Simulation summary

[PBE] Li2VSb (space group I4/mmm): largest atomic moment = 2.93 μB, magnetisation = 0.00 T, size of the spin polarisation at Fermi level = 0.0 %, lead of parallel spins over the best other order = -11 meV per magnetic atom
[r2SCAN+U] manganese vanadium bromide MnVBr6 (space group R-3): calculated band gap = 0.15 eV
[r2SCAN+U] sodium nickel fluoride NaNi3F12 (space group R-3) (remark: the magnetic order is undecided): largest atomic moment = 2.20 μB, magnetisation = 0.19 T, lead of parallel spins over the best other order = 0.0 meV per magnetic atom
[HSE06] Al1 O8 S2 Tl1 (space group P-3m1): calculated least direct gap = 6.50 eV, density = 3.92 g/cm³, energy above competing phases = 26 meV/atom
[r2SCAN] potassium europium osmium phosphide KEuOs4P4 (space group P4/mmm): volume = 19.0 Å³ per atom
[PBEsol] CoO2H (space group Pnnm): energy of formation = -1.14 eV per atom
[r2SCAN] sodium yttrium mercury oxide NaYHg2O4 (space group R-3m): net moment = 0.00 μB per atom
[r2SCAN] lanthanum niobium antimonide La3NbSb5 (space group P-62m): density = 7.34 g/cm³, cohesive energy = 4.51 eV/atom, states at Fermi level = 0.354 per eV per atom
[HSEsol] cesium bromide CsBr7 (space group R-3m): net moment = 0.00 μB per atom
[r2SCAN linear response] nickel titanium nitride NiTiN2 (space group R-3m): Curie-Weiss temperature by linear response = -101 K
[r2SCAN] rubidium potassium cadmium oxide Rb5K5Cd3O8 (space group Cm): density = 4.15 g/cm³, energy above competing phases = 45 meV/atom, cohesive energy = 2.82 eV/atom
[r2SCAN] strontium zinc osmium oxide SrZnOsO5 (space group C2/c): energy of formation = -1.82 eV per atom
[HSE06] TlNiCl3 (space group Pm-3m): band gap by HSE06 = 3.08 eV
[r2SCAN] zinc aluminum hafnium nitride ZnAl2HfN4 (space group P63mc): calculated least direct gap = 3.37 eV
[PBE] titanium nickel arsenide Ti2NiAs2 (space group P63/mmc): shear modulus = 57 GPa, Young's modulus = 150 GPa
[r2SCAN] B2 Si1 V2 (space group P63/mmc): shear modulus = 101 GPa, Young's modulus = 260 GPa